Calculated properties

Mn2 O11 Si4 in #2 was studied in r2SCAN+U+rVV10, where its bulk modulus K equals 67 GPa. Ba4 C3 Sn1 in #11 was studied in r2SCAN, where its bulk modulus K equals 32 GPa.